Calculated properties

formula  symmetry  theory  remark  result
NaSb3O4Br2  Amm2  r²SCAN+rVV10  -  volume 17.8 A^3/atom
ZnAl2O4 spinel  Fd-3m  QSGW  -  smallest direct gap from quasiparticle self-consistent GW 8.65 eV
Ba2 N3 V1  Cmce  Boltzmann equation in r²SCAN  -  off-diagonal share of the lattice thermal conductivity at 300 K from r2SCAN Boltzmann transport 13.49 %; anisotropy factor κ_lat(max)/κ_lat(min) at T = 300 K from the BTE with the r2SCAN meta-GGA 2.12; lowest directional κ_L at 300 K (r2SCAN, phonon BTE) 1.39 W m⁻¹ K⁻¹; r2SCAN BTE mode-averaged phonon linewidth normalized by frequency at 300 K 2.98 %; r2SCAN direction-averaged lattice thermal conductivity κ_L at 300 K 2.05 W m⁻¹ K⁻¹
Cd1 Cu2 Se3 Si1 Te1  Cm  HSE06  -  calculated band-gap energy 1.42 eV
ordered Ga₀.₇₅Al₀.₂₅P  P4̄3m  HSE06  -  calculated band-gap energy 2.29 eV
Ge3 In1 Pr4  Pmm2  r2SCAN  4f moments left out; the magnetic order is undecided  net magnetic moment μ 0.01 μB per atom
Ca1 O2 Y2 (105) surface  I4/mmm  r²SCAN+rVV10  -  workfunction 3.04 eV
Ge3 Mg2 O8  C2/m  G0W0 from r²SCAN, before the exciton  -  one-shot GW bandgap before subtracting the exciton binding energy 6.40 eV